alpha′-Ga2S3 (Cc) / DFT-HSE06 / lowest zone-centre optic mode frequency (negative when imaginary): 73.41 cm-1
tetragonal Cu3 Ti4 W1 (P4/mmm) / DFT-PBEsol / lowest zone-centre optic mode frequency (negative when imaginary): 75.02 cm-1